Calculations on a Ga vacancy near the HfO2/GaAs(110) interface (interface 2 (lower GaAs (110) vs HfO2), 3.3 Å into GaAs, site with 4 As bonds) with TASK (remark: one site in one model; the defect moves or rebonds away from this site; the same calculation in HSE06 missed its lab check) yield a +1/-2 trap level above the GaAs valence band edge of 0.25 eV.
Calculations on a near-interface oxygen vacancy in the Al2O3/Ga-terminated GaAs(001) stack (0.1 Å into the amorphous Al2O3 from interface 1, the upper cation-terminated (001) face of GaAs against Al2O3) with HISS (remark: one site in one model; one charge is only metastable; includes a wider rearrangement of the stack; a lower structure may be missing; the same calculation in HSE06 missed its lab check) yield a +2/+1 trap level above the GaAs valence band edge of 1.70 eV.
With TASK, we obtain for an As vacancy near the interface of pseudomorphic Al0.25Ga0.75As on GaAs(001) (7.8 Å into the Al0.25Ga0.75As from interface 2, at a site bonded to 1 Al + 3 Ga) (remark: one site in one model; the same calculation in HSE06 missed its lab check) a +1/-1 trap level above the GaAs valence band edge of 0.60 eV.
With HISS, we obtain for interstitial hydrogen close to the interface between pseudomorphic In0.5Ga0.5P and GaAs(001) (4.2 Å inside GaAs from interface 1, neighbours 1 As + 1 Ga (charge +1) and 1 Ga (charge -1)) (remark: one site in one model; the same calculation in HSE06 missed its lab check) a +1/-1 trap level above the GaAs valence band edge of 1.04 eV.